Simulation summary

scalar-relativistic LDA predicts that the Nb–Te pair (neutral atoms, isolated) (lowest-energy electronic solution found, head-on encounter, energy as ECM) (remark: not checked against measurements) has a minimum internuclear distance at a collision energy of 1000 eV of 0.703 Å and a minimum internuclear distance at a collision energy of 3000 eV of 0.502 Å. DFT-r2SCAN predicts that Rh self-diffusion along the coincidence interface of Rh(111) with N-terminated TiN(111) (matched at 16:13 surface cells, rotated by 13.9°, TiN strained by -0.4% and -0.4%) (remark: this method missed its lab check; an idealized interface) has an activation energy for diffusion along [-101] (including any defect formation energy) of 1.79 eV, an activation energy for diffusion along [1-21] (including any defect formation energy) of 1.79 eV and a change in diffusion activation energy from bulk to boundary (direction of lowest activation energy) of -1.91 eV. transition-state theory on HSE06-D3(BJ)//r2SCAN+rVV10 gives the reaction Mo(CO)6 → MoC6O6(NH2)* (in which the surface's Si-N bond parts, with what it took from the surface in brackets) at a full inhibitor layer of butyltrihydroxysilane (bound by Si(nBu)(OH)3 + NH2* → SiC4H11O3* + NH3; 3.4 per nm²), less one molecule per cell, on amorphous Si3N4 with 4.3 NH2 and 4.3 NH per nm² (1.16 nm² cell, gas at 10 Pa) (remark: not checked against measurements; its edge-sharing tetrahedra may be unusually reactive; one patch of a glass that a learned potential made; the product can fall back, so it assumes a further step that takes 1 s; the reference layer relaxed to a lower form; the slab has a lower form; with estimated vibrations) a log10 of the site-normalized net reaction rate in s⁻¹ at 150 °C, with competing channels neglected of -17.5, a log10 of the site-normalized net reaction rate in s⁻¹ at 250 °C, with competing channels neglected of -16.5 and a log10 of the site-normalized net reaction rate in s⁻¹ at 350 °C, with competing channels neglected of -15.9. RPBE//r2SCAN+rVV10 predicts that F/Al(100) with 12.6 F atoms nm⁻² adsorbed on the originally clean surface (surface area of 1.27 nm² per cell) (remark: a rebuilt layer, which a real surface needn't reach; r2SCAN+rVV10 missed its lab check on level shifts) has a work function of 3.98 eV and a ΔΦ relative to the unmodified surface of -0.26 eV.